First-principles data

crystal, system, method, remark, result
tetragonal P4mm KNbO3(001) slab between two Ir-terminated IrAl(001) contacts held at the same potential, "17 cation layers, KO-terminated, CsCl-type IrAl strained to match the film, abrupt interfaces, single domain", r2SCAN+rVV10, "this method missed its lab check; the electrode is strained by up to 6.1%; sensitive to the k-mesh; carriers spilled into the film in r2SCAN+rVV10, so barriers and fields reflect a pinned band edge, not the interface; includes any change in the interface's bonding", "change in electron barrier height on polarisation reversal (pointing away from the electrode minus towards it) 0.80 eV; n-type Schottky barrier shift for P away from the electrode relative to P toward it, rescaled to a thick ferroelectric layer 1.14 eV; λ_eff 0.133 angstrom"
TiN(100) (clean surface), "reaction [C5H4N]* + Ru(chd)(CO)3 → [C5H4N]Ru(chd)(CO)2* + CO (Ru(chd)(CO)3 = tricarbonyl(1,3-cyclohexadiene)ruthenium) at a full inhibitor layer of pyridine (bound by pyridine → C5H4N* + ½ H2; 4.5 per nm²), less one molecule per cell,, lateral cell area: 1.78 nm²", optB88-vdW//r2SCAN+rVV10, "not checked against measurements; a spectator ligand has slipped on or left its metal; from a constrained structure, not a true saddle; other bonds change too", apparent barrier (transition state vs. separated reactants) 1.91 eV; barrier height measured from the adsorbed state 2.58 eV
hydroxyl-covered monoclinic HfO2(-111) with OH densities of 2.3 nm⁻² (terminal) and 2.3 nm⁻² (bridging), "surface Hf atom (bonded to 7 O, and to F of the adsorbate; 1.9 Å below the adsorbate-free surface's top heavy atom) beside intact adsorbed MoF6, adsorbate coverage of 0.76 per nm²", PBEsol ΔSCF on r2SCAN+rVV10 geometries, "its lab check passed, but had no case like this; partly dissociated, with a bond stretched by over 18%; its calibration, in a metal, may not carry over; less sure for a transition metal in a compound", "Hf 4f7/2 core-level binding energy (CLBE, from the surface's pre-adsorption vacuum level, aligned to one measured peak) 21.35 eV"
V_O with added N near the a-HfO2/a-In3GaZn2O8 interface, distance from interface 2 into the amorphous HfO2: 0.0 Å, HISS, one site in one model; includes a wider rearrangement of the stack; a lower structure may be missing; not checked against measurements, "energy change on passivation, atoms exchanged with N2 molecules, Fermi level at midgap of amorphous In3GaZn2O8 (negative if exothermic) 2.26 eV; reaction energy for passivating the defect with NH3 and liberating 3/2 H2, Fermi level at the middle of the amorphous In3GaZn2O8 band gap (exothermic negative) 3.49 eV"
a-SiO2 (4.1 OH/nm²), "reaction O-H* + HfCl4 → O-HfCl3* + HCl at a full inhibitor layer of butanoic acid (bound by nPrCOOH + OH* → C4H7O2* + H2O; 3.4 per nm²), less one molecule per cell,, lateral cell area: 1.45 nm²", HSE06-D3(BJ)//r2SCAN+rVV10, not checked against measurements; one patch of a glass that a learned potential made; the slab has a lower form, "final-state energy with products adsorbed, relative to reactants at infinite separation -1.22 eV"
adsorbed ruthenium cluster of 4 atoms on clean GaN(10-10), minimum-energy surface-parallel geometry, r2SCAN+rVV10, -, d_min(Ru-Ru) in the cluster 2.25 angstrom; shortest bond length to surface N 1.93 angstrom; sum of the Bader charges of the cluster atoms 0.38 e; Σm_Hirshfeld over the cluster atoms (spin only) 1.6 μ_B; cluster–substrate binding energy excluding the relaxation of the detached cluster (positive = bound) 7.15 eV
the reaction SiF4* → SiF3* + F* on Ir(211) precovered with 16.4 Si per nm², 1.09 nm² cell, harmonic transition-state theory on rev-vdW-DF2, this method missed its lab check on clean surfaces' barriers; the layer is metastable, "log10 γ at 300 °C, γ = reaction probability per gas-surface collision -7.7"
isolated slab with 7 metal-atom layers built from bulk non-polar Pbcn ZrO2 in the (101) orientation, "bare slab, Miller indices for a 5.0 × 5.6 × 5.2 Å cell", r2SCAN+rVV10, the same calculation in HSE06 missed its lab check; the Pbcn crystal isn't quite a minimum; the k-mesh can miss a band edge, E_vac − E_VBM(bulk) on the side with the higher vacuum level 6.78 eV; bulk-referenced ionization potential on the side with the lower vacuum level 6.18 eV
"aluminum-doped HfO2, monoclinic P21/c polymorph, 6.25% cation-site substitution, 1.56% of O sites vacant as compensation", "stress-free, Hf30Al2O63 SQS supercell, one configuration", r2SCAN+rVV10, not checked against measurements, pseudocubic short-axis length 5.092 angstrom; middle pseudocubic lattice parameter 5.136 angstrom; longest pseudocubic axis 5.272 angstrom
"In adatom on free-standing 1L 1H-MoSe2 with a V_Mo + 3V_Se defect complex of adjacent sites, cut from the upper face", -, r2SCAN+rVV10, not checked against measurements; leaving the opening costs more, "through-sheet diffusion barrier from above, starting at the landing site 0.30 eV; penetration barrier from below, relative to the landing site 0.23 eV; cross-layer diffusion barrier from the global-minimum site 0.45 eV"
dissociation of Al(N(CH3)2)3F* into Al(N(CH3)2)2F* and N(CH3)2* on Al/Ir-terminated IrAl(110), -, optB88-vdW//rev-vdW-DF2, the same calculation in rev-vdW-DF2 missed its lab check, "forward barrier Ea,fwd, referenced to the adsorbed reactant 0.36 eV"
AlMe3 adsorbed on bare α-Al2O3(1-102), "intact molecule, surface coverage 0.82 nm^-2", rev-vdW-DF2//r2SCAN+rVV10, "not checked against measurements; counts from the monomer, though the vapour can be largely dimers", adsorption energy (negative if bound) -2.27 eV